compound  space group  theory  remark  result
Rb3PbIn3O8  R-3m  DFT (r2SCAN)  -  ab-plane effective electron mass 0.34 mₑ; effective mass of electrons along the crystallographic c axis 0.54 mₑ
V2Cr2Al  #166  DFT (r2SCAN)  -  intensity reflection coefficient at 450 nm 55 %; intensity reflection coefficient at 550 nm 57 %; intensity reflection coefficient at 633 nm 54 %; intensity reflection coefficient at 650 nm 53 %
NiMnSe2  P-3m1  DFT (r2SCAN)  -  opposite-spin valence band edge below the VBM 0.24 eV; CBM offset between the two spin channels 0.62 eV
C-type Pm2O3  -  DFT (r2SCAN)  -  5d orbital population per Pm atom (occupied states) 1.2; promethium 5d band centre (filled states only, valence band top at zero) -1.74 eV; 2p orbital population per O atom (occupied states) 4.9; oxygen 2p band centre (filled states only, valence band top at zero) -1.18 eV
NiTiTeO6  #163  hybrid DFT (HSE06)  -  computed minimum direct band gap 4.17 eV; computed SOC-corrected band gap 3.87 eV
Cs2SrNpO6  #225  DFT (r2SCAN)  -  plasma energy 0.75 eV; root-mean-square Fermi velocity 0.52 ×10⁵ m/s; figure of merit ρ_0λ 48.8 ×10⁻¹⁶ Ω m²; transport spin polarization P_t -100 %
HoAuO3  #11  DFT (r2SCAN)  4f levels left out  computed minimum direct band gap 1.50 eV; computed SOC-corrected band gap 1.46 eV; computed minimum direct band gap with spin-orbit coupling 1.56 eV
ScPtGa4  #63  DFT (r2SCAN)  -  mean atomic volume 17.2 Å^3/atom